According to r2SCAN+rVV10, Ta2O5–HfO2 glass (41.8 mol% Ta2O5, 58.2 mol% HfO2) (remark: a learned potential made the glass; this method failed its lab check; its conductivities tend to be low) has a vibrational thermal conductivity at 600 K in the Allen–Feldman model of 0.845 W/mK.